DFT results

According to r2SCAN, ZrGe2N4 (R3m) has a lowest optical phonon at the zone centre (negative if imaginary) of 88.89 cm⁻¹, a mean lattice thermal conductivity at 300 K of 3.056 W/(m K), a lattice thermal conductivity across the c axis at 300 K of 3.165 W/(m K), a lattice thermal conductivity along the c axis at 300 K of 2.839 W/(m K) and a mean lattice thermal conductivity at 300 K with a single isotope of each element of 3.070 W/(m K).